First-principles data

r2SCAN+rVV10 gives the reaction Ru(dmbd)(CO)3 → RuC9H10O3* (in which the surface's O-H bond parts; Ru(dmbd)(CO)3 = tricarbonyl(2,3-dimethylbutadiene)ruthenium) on hydroxylated monoclinic HfO2(-111) slab with a terminal OH density of 2.3 nm⁻² and a bridging OH density of 2.3 nm⁻² (A = 1.31 nm² per cell) a C–O separation at the saddle point for the bond that forms of 1.98 angstrom, an O–H separation at the saddle point for the bond that breaks of 1.46 angstrom and a lower bound for the imaginary normal-mode frequency of the first-order saddle point of 182 cm⁻¹.

r2SCAN+rVV10 gives the reaction butanal → butanal* (bound by its C and its O, with one of the surface's OH pulled off it and onto the C) on native copper oxide modeled as Cu2O(100) with 5.6 bridging OH nm⁻² (A = 1.43 nm² per cell) a C–O separation at the saddle point for the bond that forms of 1.82 angstrom, an O–Cu separation at the saddle point for the bond that forms of 2.09 angstrom, a lower bound for the imaginary normal-mode frequency of the first-order saddle point of 172 cm⁻¹ and a zero-point correction to the TS energy referenced to the separated reactants of 0.03 eV.